First-principles data

When the V<sub>Ge</sub>–N<sub>Ge</sub> complex in alpha-Ge (at the measured lattice, charge -2, spin 1/2, about Cs symmetry, nucleus: Ge with 4 Ge at 2.46 to 2.50 Å, 4.44 Å from the atom with the most spin, mean of 2 alike) is calculated with HSE06 (remark: probably depends on the cell's size; sensitive to the k-mesh; the isotropic part lacks core polarization), the ⁷³Ge principal hyperfine coupling constant of smallest magnitude is -6.86 MHz, the ⁷³Ge principal hyperfine coupling constant of intermediate magnitude is -6.91 MHz and the principal ⁷³Ge HFCC of greatest magnitude is -9.47 MHz.